| formula | space group | system | method | result |
|---|---|---|---|---|
| MgZrWO6 | P42nm | - | DFT-r2SCAN | mean vibrational wavenumber of the Mg sublattice 302 cm-1; mean vibrational wavenumber of the Zr sublattice 205 cm-1; mean vibrational wavenumber of the W sublattice 183 cm-1; mean vibrational wavenumber of the O sublattice 452 cm-1 |
| B2 YZn | Pm-3m | - | DFT-r2SCAN | phonon energy at which the cumulative resistivity at 77 K reaches 50% of its total 11 meV |
| cubic HfRuIrIn | F-43m | - | PBEsol+SOC | phonon energy at which the cumulative resistivity at 77 K reaches 50% of its total 14 meV |
| monoclinic SiOF2 | P21 | - | r²SCAN+rVV10 | isochoric specific heat capacity (298 K) 0.817 J/g·K |
| monoclinic KLYF | P21/c | - | DFT-r2SCAN | ε_inf 2.14; ionic dielectric constant 4.50; refr. index 1.46; birefringence 0.014; normal-incidence reflectance below the band gap 0.035; electronic part of the polarisability (αel) 7.11 Å³ per formula unit |
| ullmannite-type IrSbSe | P213 | holes | r²SCAN+SOC | Seebeck coefficient at 900 K and a carrier concentration of 1e+18 cm⁻³ 709 uV/K; Seebeck coefficient at 900 K and a carrier concentration of 1e+19 cm⁻³ 521 uV/K; Seebeck coefficient at 900 K and a carrier concentration of 1e+20 cm⁻³ 326 uV/K; Seebeck coefficient at 900 K and a carrier concentration of 1e+21 cm⁻³ 149 uV/K |
| monoclinic Ca2Si5N8 | Cc | p-type carriers | r²SCAN+SOC | Seebeck coefficient at 900 K and a carrier concentration of 1e+18 cm⁻³ 781 uV/K; Seebeck coefficient at 900 K and a carrier concentration of 1e+19 cm⁻³ 582 uV/K; Seebeck coefficient at 900 K and a carrier concentration of 1e+20 cm⁻³ 384 uV/K; Seebeck coefficient at 900 K and a carrier concentration of 1e+21 cm⁻³ 184 uV/K |
| pyrite-type MgTe2 | Pa-3 | at 600 K | r²SCAN+rVV10 | frequency below which phonons contribute 50% of κL in 100 nm grains 55 cm-1; frequency below which phonons contribute 90% of κL in 100 nm grains 85 cm-1 |